Calculations on the elementary step Ru(acac)2(CO)2* → Ru(CH3C(O)CHC(CH2)O)(acac)(CO)2* + H* on Ru(10-15) with 5.9 Si nm⁻² preadsorbed (1.69 nm² cell, acac: acetylacetonate) with rev-vdW-DF2 (remark: this method missed its lab check on clean surfaces' barriers) yield a forward barrier E_a,fwd, referenced to the adsorbed reactant of 0.40 eV and a transition-state energy referenced to the vapour-phase reactant of -1.47 eV.